Simulation summary

Sn5Te7 in P-3m1, Br_Te (site 1 of 4), 1-in-21 replacement by MS1 -> DOS near E_F (about ±0.4 eV) 0.504 states/eV per atom
wurtzite-stannite Ag2HgSnSe4, Au_Hg, 1-in-4 replacement by PET-OMAD-S (machine-learned potential) -> energy of substitution 0.9 eV
Sc7Rh2Se2, (010)-cut slab, film thickness ~14 Å, plane indexed on the ordered lattice, Ir replacing the outermost Rh atoms by DFT-PBEsol -> work function Φ 3.9 eV
LuOBr in R-3m, two-dimensional crystal, thickness 1 layer by r2SCAN+D4 -> EA 3.2 eV
InGa5P6 in P2, V_Ga⁰ (site 3 of 3), 24-atom simulation cell by hybrid DFT (HSE06) -> calculated largest gap near E_F 1.700 eV, calculated HOMO-LUMO gap 0.000 eV
IrZnGa in P-62m, V_Ga⁰, 27-atom simulation cell by DFT (r2SCAN) -> mean outward NN displacement Δr around the defect -0.059 Å, maximum host-atom displacement 0.197 Å
Mo3B2 in P4/mbm, Nb_Mo (12-fold site), 1-in-18 replacement by BEEF-vdW -> DOS near E_F (about ±0.4 eV) 0.540 states/eV per atom
TiSn2TaS8 in P2/m, two-dimensional crystal, thickness 1 layer by r2SCAN+D3(BJ) -> avg. NN distance r_NN 2.474 Å, thickness t measured between outermost atomic centres 2.916 Å, cell length a 3.524 Å, lattice parameter b 12.69 Å
Si2CN4 in Pc, vanadium-on-silicon substitution, 1-in-8 replacement by DFT-PBEsol -> calculated HOMO-LUMO gap 0.177 eV
Ba5Zn3Cd3 in P-6m2 by r2SCAN+D4 -> DOS near E_F (about ±0.4 eV) 0.865 states/eV per atom
ZrCu7Al5 in Cm, Zn_Al (next to 5 Al, 8 Cu and 1 Zr), 1-in-10 replacement by DFT-PBEsol -> DOS near E_F (about ±0.4 eV) 0.316 states/eV per atom
PdNiCu4, (110)-cut slab, slab thickness of about 9 Å by DFT (r2SCAN) -> DOS near E_F (about ±0.2 eV) 0.473 states/eV per atom
Ba4SbI5 in C2/m by DFT-PBEsol (remark: without LO-TO splitting) -> highest Γ-point phonon frequency 115 cm⁻¹
Lu2O2Se in P63/mmc, (11-20) surface, 3.7 Å film by MACE-MPA-0 (machine-learned potential) -> surface formation energy 1.1 J/m2
K2Y4Cu4Se9 in C2/m, V_Cu⁰ (5-fold site), 38-atom simulation cell by DFT (r2SCAN) -> mean outward NN displacement Δr around the defect 0.005 Å, maximum host-atom displacement 0.112 Å
Sc3Ir2In3, (10-10)-cut slab, film thickness ~13 Å, plane indexed on the ordered lattice, Hf replacing the outermost Sc atoms by DFT (r2SCAN) -> work function Φ 3.9 eV
Ag3TeSeS2F in Cm by DFT (LDA) (remark: doubtful: it includes the strain energy of another functional's geometry) -> E_form -0.3 eV atom⁻¹
post-perovskite MgSiO3, Ge_Mg, 1-in-6 replacement by MACE-MPA-0 (machine-learned potential) -> energy of substitution 4.7 eV
AlGa3PAs2Sb in P1 by DFT (r2SCAN) -> mean atomic volume 24 A^3/atom
TaPd2 in Immm, Ti_Pd, 1-in-18 replacement by optB88-vdW -> DOS near E_F (about ±0.4 eV) 0.686 states/eV per atom
MgHfBi(1 0 0) surface in P4/nmm, 8.7 Å slab by DFT-PBEsol -> calculated E_gap 0.0 eV
YNi2Cu in R-3m by hybrid DFT (HSE06) -> DOS near E_F (about ±0.2 eV) 0.337 states/eV per atom, ⟨v_F⟩ 6.574 10⁵ m/s
VO in P4/nmm, (001) surface, 13.4 Å film by LDA+SOC (remark: doubtful) -> work function Φ 3.3 eV
Rb2PdCl3I in Amm2 by PET-MAD-S 1.6+D3(BJ) (machine-learned potential) -> E_form -1.6 eV atom⁻¹